Simulation summary

Calculations on Zn₄Ca₃As₄ (Immm, orthorhombic) with PET-OMAD-S (machine-learned potential) yield a formation energy per atom of -0.62 eV/atom.
With DFT-PBE, we obtain for a freestanding sheet of ordered In₀.₇₅Ga₀.₂₅Se₀.₇₅S₀.₂₅ (in-plane strain: -1.2%, biaxial) (remark: doubtful) a conduction band minimum below the vacuum level of 3.96 eV.
Calculations on a freestanding sheet of BiSbSeTe₂ with HSEsol yield a calculated minimum direct band gap of 1.423 eV.
With DFT-PBEsol, we obtain for WHfO₅ (Pmc2₁, orthorhombic) a formation energy per atom of -2.66 eV/atom.